Computed values

Crystal & Case & Theory & Remark & Result \\
\hline
α-cristobalite SiO$_2$(101) with 4.9 Q3 silanols (single Si-OH) per nm² & reaction O-Mo(NMe2)3* → O-MoH(NMe2)2* + MeN=CH2 (β-hydride elimination; following O-H* + Mo(NMe2)4 → O-Mo(NMe2)3* + HNMe2; the grafted Mo is bonded to one O of the surface), 1.63 nm² supercell & RPBE//r2SCAN+rVV10 & not checked against measurements & energy barrier 1.00 eV; reverse barrier height with respect to the products in their adsorbed state 0.20 eV \\
Si(111), with one H on each top Si atom & etch step (*Si)3SiF + HCl(g) → (*Si)2SiClF + *SiH (HCl breaking the Si-Si back bond), 1.15 nm² cell & r2SCAN+rVV10 & this method missed its lab check on barriers & energy barrier from the adsorbed state 1.74 eV; TS energy relative to separated reactants 1.54 eV; activation energy of the reverse reaction 1.73 eV \\